The Mn-H pair (Mn on Co's site and interstitial H) in Co (space group Fm-3m) (108-site supercell, 1.84 Å apart, sharing 4 host neighbours, H beside 5 Co) was studied in r2SCAN, where its change in relaxation volume upon pair formation equals -0.1 Å³, its max. displacement of a matrix atom equals 0.06 Å, its net Bader charge of manganese equals 0.52 e, its shortest Mn-Co interatomic distance equals 2.50 Å, its displacement of Mn from the ideal lattice site equals 0.05 Å and its net Bader charge of hydrogen equals -0.36 e.

Within r2SCAN, the In_Ag–Mn_Ag defect pair in Ag (space group Fm-3m) (108-site cell, d_pair = 2.97 Å, site-to-site distance 2.90 Å, 4 host neighbors in common) is found to have a change in relaxation volume upon pair formation of 0.4 Å³, a max. displacement of a matrix atom of 0.03 Å, a net Bader charge of indium of 0.38 e, a shortest In-Ag interatomic distance of 2.91 Å, a displacement of In from the ideal lattice site of 0.02 Å and a net Bader charge of manganese of 0.78 e.

A pair of carbon and oxygen interstitials in Rh (space group Fm-3m) (108-site supercell, C–O distance 2.24 Å, 3 shared host neighbors, C coordinated by 6 Rh and O by 4 Rh) was studied in r2SCAN, where its change in relaxation volume upon pair formation equals 0.6 Å³, its max. displacement of a matrix atom equals 0.44 Å, its net Bader charge of carbon equals -0.51 e, its shortest C-Rh interatomic distance equals 1.91 Å, its net Bader charge of oxygen equals -0.83 e and its shortest O-Rh interatomic distance equals 1.83 Å.